{"compound": "jacobsite (MnFe2O4)", "method": "Boltzmann equation in the hybrid HSE06", "remark": "without scattering by spins", "max/min LTC anisotropy at 300 K (DFT-HSE06 + BTE)": 1.00, "smallest eigenvalue of the HSE06 κ_l tensor at 300 K [W m-1 K-1]": 14.88, "orientationally averaged κ_ph at T = 300 K from the BTE with HSE06 force constants [W m-1 K-1]": 14.88}
{"compound": "orthorhombic CuGeAsTe", "space_group": "Pca21, No. 29", "system": "temperature: 300", "method": "r²SCAN+rVV10", "four-phonon scattering fraction for heat-carrying modes at 300 K from the Boltzmann transport equation with r2SCAN [%]": 12.2, "phonon mean free path at which the normalized cumulative κ_L reaches 0.5 (BTE with r2SCAN, T = 300 K) [nm]": 105.4}
{"compound": "tetragonal SnVO4", "space_group": "I41md, No. 109", "method": "r²SCAN+U", "remark": "without LO-TO splitting", "highest optical phonon frequency at Γ [cm-1]": 796}
{"compound": "B-Ta2O5", "space_group": "C2/c", "method": "an independent-particle absorption spectrum (r²SCAN, shifted to HSE06's gap)", "calculated absorption onset relative to the band gap [eV]": 0.27, "589 nm birefringence": 0.152, "n at 589 nm": 2.24, "expt.": "Ta2O5 (phase not stated): refractive index 2.28 (at 400 nm)"}
{"compound": "B2 MnHg", "method": "r²SCAN+DMFT at 600 K with a fixed double counting, paramagnetic, with an assumed rate for phonons", "ρ(T = 600 K) calculated within DMFT [uOhm cm]": 141, "paramagnetic DMFT Seebeck coefficient at 600 K [μV K⁻¹]": 45}
{"compound": "Rb2KCrCl6", "space_group": "Fm-3m", "method": "HSE06", "cell volume per atom [Å^3/atom]": 30.1}
{"compound": "hexagonal Mg2RhGe", "space_group": "P63/mmc, No. 194", "method": "r²SCAN+rVV10", "transport spin polarization (negative if minority spins dominate) [%]": 0.00, "square root of the Fermi-surface average of v_F² [10⁵ m/s]": 8.51, "smallest principal plasma frequency [eV]": 1.52, "ρ × λ [10⁻¹⁶ Ω m²]": 16.8, "ρ × λ (best axis) [10⁻¹⁶ Ω m²]": 11.8, "worst-axis ρλ product [10⁻¹⁶ Ω m²]": 108.6}
{"compound": "ScCrOSe2", "space_group": "Pnma", "method": "r2SCAN", "K_0 [GPa]": 71}